Simulation summary

With r²SCANh, we obtain for Ag8GeAs7Se16 (No. 2) an E_f of -0.09 eV/atom. Calculations on SbTeSe4 (No. 2) with r²SCAN+rVV10 yield an E_f of -0.04 eV/atom. With r²SCAN, we obtain for LaAu2Al2 (No. 129) an E_f of -0.83 eV/atom. Calculations on BiSb3 (No. 166) with r²SCAN+rVV10 yield an E_f of 0.01 eV/atom. Calculations on L10 PdCd with r²SCAN yield an E_f of -0.46 eV/atom. With r²SCAN, we obtain for CaLa4Si3O13 (No. 173) an E_f of -3.57 eV/atom. Calculations on Li4Sc2O5 (No. 160) with r²SCAN yield an E_f of -2.82 eV/atom. Calculations on Hf3Ge2 (No. 127) with GGA-PBEsol yield an E_f of -0.77 eV/atom. Calculations on Cd3Mo(H2PO3)8·4H2O (No. 1) with r²SCAN+rVV10 yield an E_f of -1.43 eV/atom. With r²SCAN, we obtain for Nb4Mo3Ru (Pmmm) an E_f of -0.21 eV/atom. With HSEsol, we obtain for Cs16Ag8LaSc7Br48 (Fm-3m) an E_f of -1.71 eV/atom. With r²SCAN+U, we obtain for Na3Fe3TiO8 (No. 10) an E_f of -2.09 eV/atom.